crystal, symmetry, system, functional, remark, highest zone-center phonon frequency [cm⁻¹]
Al3Zn3Ag2, "R32, #155", -, PET-OMat-S (machine-learned potential), without LO-TO splitting, 339
GaAg7, "Fmmm, #69", -, PBEsol, without LO-TO splitting, 177
Cu4YCa, "F-43m, #216", -, PBEsol, without LO-TO splitting, 215
C15 HfW2, Fd-3m, -, r2SCAN, without LO-TO splitting, 267
AlCu4Ti5, "P4/mmm, #123", -, MACE-MPA-0 (machine-learned potential), without LO-TO splitting, 305
CaNi2GeSi, P4/nmm, -, MACE-MPA-0 (machine-learned potential), without LO-TO splitting, 305
CsCl-type GaRu, -, "(001) biaxial strain, ε = -1.5%", PBEsol, without LO-TO splitting, 235
In7PdBa2, "P-4m2, #115", -, PET-OMAD-S (machine-learned potential), without LO-TO splitting, 172
Pt8CoFe2, "C2/m, #12", -, EAM (force field), without LO-TO splitting, 226
In4AuAgLa2, "Amm2, #38", -, PET-OMat-S (machine-learned potential), without LO-TO splitting, 153
Bi2ScNaO6, "R3, #146", -, PBEsol, without LO-TO splitting, 543
ZrLaSbO6, "P312, #149", -, r2SCAN, without LO-TO splitting, 664